HSE06 predicts that substitutional As on the O site in baddeleyite (ZrO2) (charge +2, spin 1/2, on the O site with 3 Zr at a mean 2.09 Å, about C1 symmetry, nucleus: Zr with 6 O at 2.05 to 2.21 Å and 1 As at 2.58 Å, 2.58 Å from the atom with the most spin) (remark: this charge is never the stable one; the sign means little, as η is near 1) has a quadrupole coupling eQVzz/h of ⁹¹Zr of 40.4 MHz and a field-gradient asymmetry η of 0.97.